First-principles data

## HF-modified hydroxylated α-quartz SiO₂(0001), starting from 9.7 geminal silanols per nm² and adsorbing 4.2 HF per nm², surface area of 1.44 nm² per cell
r2SCAN+rVV10 results
remark: a rebuilt layer, which a real surface needn't reach
highest occupied level of the slab (relative to vacuum): -7.78 eV
lowest unoccupied level of the slab (relative to vacuum): -1.44 eV

## pristine iridium (111) substrate, surface Ir atom (bonded to 9 Ir, and to N of the adsorbate; 0.1 Å above the adsorbate-free surface's top heavy atom; one of 2 alike) beside intact adsorbed Sn(NMe2)4, adsorption density 0.98 nm⁻²
r2SCAN ΔSCF on r2SCAN+rVV10 geometries results
remark: its lab check passed, but had no case like this; partly dissociated, with a bond stretched by over 18%; at best metastable, as a reacted form is lower
core-level Ir 4f7/2 binding energy (from the Fermi level, calibrated to one measured line): 60.69 eV
core-level Ir 4f7/2 binding-energy shift (relative to the substrate's own line): -0.12 eV
initial-state part of the Ir 4f7/2 shift (relative to the substrate's own line): -0.22 eV
final-state (screening) part of the Ir 4f7/2 shift (relative to the substrate's own line): 0.10 eV

## Al at the Σ9 (114)[1-10] symmetric tilt grain boundary in fcc Cu, one solute atom per 1.08 nm²
r²SCAN results
remark: only its sign was checked against measurements
Rice-Wang change in the work of separation per solute atom (negative if embrittling) (solute at its most stable site on either fracture surface): -0.08 eV
change in the work of separation per area (solute at its most stable site on either fracture surface): -0.01 J/m²

## near-interface Si dangling-bond defect backed by one Si and two O in SiO₂ on Si(110), 1.4 Å into the amorphous SiO2 from interface 1, total charge -1, reaction: Si-H + H in a bond of the channel → bare Si + H2
HSE results
remark: one path at one site in one model; the bonds that change differ from those named; this method missed its lab check
energy of the initial state relative to the neutral dangling bond alone, H2 in the gas and an electron at the conduction edge of Si: -0.28 eV
energy of the transition state relative to the neutral dangling bond alone, H2 in the gas and an electron at the conduction edge of Si: 1.50 eV

## intermediate in the aqueous cleavage of the B-O bond of [B(OH)F2-OSiH3]⁻ (a cluster model of borosilicate glass) by H3PO4, 3 further explicit waters, etchant at 1 mol/L, dissociative path; at this point: with the bond broken and nothing in its place
ωB97M-V/SMD//B3LYP-D4 results
B-O Wiberg bond order (bond to the leaving group): 0.08
intrinsic atomic orbital charge on the central B: 1.10 e
intrinsic atomic orbital charge on the leaving O: -0.88 e

## an O vacancy near the interface of amorphous HfO2 on amorphous In3GaZn2O8, 2.9 Å into the amorphous In3GaZn2O8 from interface 1, total charge 0, reaction: the O vacancy + H2 → 2 H on its cations
r²SCAN results
remark: one path at one site in one model; not checked against measurements
energy of the transition state relative to the neutral site alone and H2 in the gas: 2.06 eV
energy of the final state relative to the neutral site alone and H2 in the gas: 0.90 eV

## the reaction cyclo[CH2CH2CH2CHCH]* → cyclo[CH2CH2CHCHCH]* + H* on Mo/Si-terminated tetragonal MoSi2(110)
r2SCAN+rVV10//rev-vdW-DF2 results
remark: not checked against measurements
reaction energy (each species adsorbed separately): 0.25 eV

## CH3CH2CH2CH adsorbed on Si-terminated ZrSi2(021) (axes c < a < b)
rev-vdW-DF2 results
net Bader charge on the adsorbate: -1.05 e
work function change on adsorption (one adsorbate per 0.92 nm²): -0.33 eV
highest harmonic wavenumber of the adsorbate: 3002 cm-1